DFT results

CaPb₂Te₃ (space group Immm) / r²SCAN / electron effective mass: 0.17 m0
B₂Al₃P₂As₃ (space group R3m) / HLE17 / electron effective mass: 0.29 m0
HgPbS₂ (space group P4̄m2) / r²SCAN / electron effective mass: 0.28 m0
Be₂MgCdSe₄ (space group I4̄) / r²SCAN+rVV10+SOC / electron effective mass: 0.22 m0
Sr₂Sn₄Sb₃As (space group Cm) / HSE06 (remark: doubtful: the gap is so narrow that the bands may be inverted) / electron effective mass: 0.18 m0
ScTaO4 (space group Cmc21) / PBEsol (remark: doubtful) / electron effective mass: 2.02 m0
Ca2BiNbO6 (space group C2/m) / HLE17 / electron effective mass: 0.60 m0
BeZnCd₂Se₄ (space group P4̄2m) / PBEsol / electron effective mass: 0.11 m0